Simulation summary

crystal	symmetry	system	experiment	method	result
SrIn2O4	Ama2	-0.75% biaxial strain in the (001) plane	unstrained SrIn2O4 (tunnel structure, Pnma): band gap = 3.6 eV	HSEsol	theoretical band gap 2.67 eV
C2H8MnN2O4Te2	P21/c	at 8 GPa	-	r2SCAN+rVV10	atomic volume 10.6 A^3/atom
CsCl-type BiTh	-	-	-	optB86b-vdW	atomic volume 30.0 A^3/atom
cubic titanium trialuminide	-	-	a = 4.001 Å (metastable L1_2, AuCu3 type, made by mechanical alloying); TiAl3 (D0_22, I4/mmm): density = 3.45 g/cm³	r2SCAN meta-GGA	lattice parameter a 3.954 Å; mass per unit volume 3.461 g/cm^3; avg. NN distance rNN 2.796 Å; smallest first-neighbour distance of aluminum 2.796 Å; longest Al bond length in the first coordination shell 2.796 Å